Calculated properties

When TiPtSi2 in Pmn21 is calculated with PET-MAD-S 1.6 (machine-learned potential) (remark: without LO-TO splitting), the top zone-centre optical mode is 376 1/cm. We ran rev-vdW-DF2 on the AlB2-type LuB2(11-20) surface (film 6.4 angstroms in thickness) and found that its electron work function is 3.78 eV.